amorphous InGaZnO4 of low density (4.75 g/cm³), Zn atom (bonded to 4 O; 3.79 Å from the defect) at an O vacancy holding one H (charge -1; as H on metal; the missing O was bonded to 1 In, 1 Ga and 1 Zn; nearest metals Zn at 1.6 Å, Ga at 2.0 Å, In at 2.5 Å, Ga at 3.2 Å and Zn at 3.7 Å) / r²SCAN (remark: such values missed their lab check; a learned potential made the glass; metals trap two of the electrons, and in HSE06 such forms are almost never as stable as charge +1) / ⁶⁷Zn NQCC (C_Q): -10.5 MHz / asymmetry ηQ of the quadrupole coupling tensor: 0.29
180° polarization domain wall on (10-10) in wurtzite-structure Al0.833Mg0.083Zr0.083N, IDB*-type inversion domain wall (zigzag), one random occupation of a 216-site cell / HSE06 on r2SCAN+rVV10 geometries (remark: not checked against measurements; the path didn't fully converge) / mean DW migration barrier, planar wall, per step: 344 mJ/m²
low-k organosilicate glass (SiCOH) with a 2:3 CH3:Si ratio (Si27C18O45H54 supercell), reaction Si-CH3 + H2 → Si-H + CH4 of one molecule with one Si-CH3 bond, 1.84 Å bond selected for a low-energy activated complex, first shell of 3 O and 1 C for the attacked Si, 3 H and 1 Si for the leaving C, Si–C–neighbor angles 110°, 111°, 112° / rev-vdW-DF2 on r2SCAN+rVV10 geometries (remark: not checked against measurements; the glass is a bond-switching model) / pre-reactive complex energy relative to the separated reactants (free molecule and empty glass): -0.12 eV
gaseous diiodosilane (SiH2I2), I atom (bonded to Si; one of 2 alike), isolated molecular species / r2SCAN on r2SCAN+rVV10 geometries / ground-state Bader charge of I: -0.56 e / Bader charge on core-ionised I, counting the hole's positive charge: 0.14 e
an adlayer of Cp on Ni/Si-terminated NiSi(111), 1.54 nm² cell / r2SCAN+rVV10//rev-vdW-DF2 (remark: not checked against measurements; the surface itself rearranges; lies above a mixture of thinner and denser layers in rev-vdW-DF2) / average formation energy per adsorbate with respect to CH4 and H2 gases, 3.2 adsorbates/nm²: 5.39 eV
OH-terminated a-WO3 (4.1 OH/nm²) as a model for tungsten native oxide, reaction MoF6 → MoF5* + F*, at a gas pressure of 10 Pa, in a 1.46 nm² simulation cell / transition-state theory on optB88-vdW//r2SCAN+rVV10 (remark: r2SCAN+rVV10 missed its lab check on sticking probabilities; from a constrained structure, not a true saddle; one patch of a glass that a learned potential made; the product can fall back, so it assumes a further step that takes 1 s; with estimated vibrations) / log10 of the net rate per site in s⁻¹ at 150 °C, ignoring competing reactions: -1.9 / log10 of the net rate per site in s⁻¹ at 250 °C, ignoring competing reactions: -4.0 / log10 of the net rate per site in s⁻¹ at 350 °C, ignoring competing reactions: -5.4 / log10 of the net rate per site in s⁻¹ at 450 °C, ignoring competing reactions: -6.4
3-atom Sn cluster on clean beta-phase Mo2N(001), most stable structure located, not reacted with the substrate / RPBE (remark: the same calculation in r2SCAN+rVV10 missed its lab check) / binding energy per atom relative to isolated adatoms (positive = bound): -0.12 eV / adatom detachment energy (one atom, final state an isolated adatom): 0.18 eV / Eb/n relative to isolated gas-phase atoms (positive = bound): 3.40 eV
organosilicate glass (SiCOH) with one methyl group to three Si (modelled as Si30C10O55H30), one He atom, at one cell's bottleneck, centred 1.97 Å from the nearest atom of the undisturbed glass, closest contact He to H 2.14 Å / transition-state theory on r2SCAN+rVV10 (remark: not checked against measurements; the glass is a bond-switching model; what the saddle joins is unconfirmed; the top is approximate, as no saddle converged; uncertain by an order of magnitude or more; a real film may be far more permeable) / log_10 of the 25 °C dilute-gas permeability through that cell, expressed in mol s⁻¹ m⁻¹ Pa⁻¹: -14.9 / log_10 of the 200 °C dilute-gas permeability through that cell, expressed in mol s⁻¹ m⁻¹ Pa⁻¹: -14.1 / log_10 of the 400 °C dilute-gas permeability through that cell, expressed in mol s⁻¹ m⁻¹ Pa⁻¹: -13.6
Cl adsorbed on clean Ni(111), coverage 6.4 nm⁻², 0.62 nm² supercell / r2SCAN+rVV10 / mean q_Bader of added Cl (fcc hollow, bonded to 3 Ni): -0.50 e / ⟨d(Cl–Ni)⟩ for added Cl with 3-fold Ni coordination in an fcc hollow: 2.309 angstrom
gaseous CoEt(CO)3, name: tricarbonyl(ethyl)cobalt / PBE0-D3(BJ)//ωB97X-D3(BJ) (remark: not checked against measurements) / vertical detachment energy of the isomerized anion: 2.45 eV
I + Cs system (two neutral atoms in free space), lowest state found, impact parameter b = 0, vs. Ecm / scalar-relativistic ωB97M-V (remark: not checked against measurements) / internuclear separation at closest approach for E = 1 eV: 2.374 angstrom / internuclear separation at closest approach for E = 3 eV: 2.268 angstrom / internuclear separation at closest approach for E = 10 eV: 2.041 angstrom / internuclear separation at closest approach for E = 30 eV: 1.733 angstrom / internuclear separation at closest approach for E = 100 eV: 1.355 angstrom / internuclear separation at closest approach for E = 300 eV: 1.040 angstrom
β-Si3N4, C on the Si site adjacent to O on the N site, q = +1, point group Cs / r²SCAN / average C–N bond length over 3 bonds to the defect C: 1.395 angstrom / average O–Si bond length over 2 bonds to the defect O: 1.644 angstrom / net integrated spin magnetization: 0 μB